Calculated properties

* monoclinic B32 Lu6 Re3 Th2 V5 (Pm, No. 6): r²SCAN V/N 10 Å³/atom
* orthorhombic O6 Pb2 Ti1 Zr1 (Amm2, No. 38): r²SCAN V/N 14 Å³/atom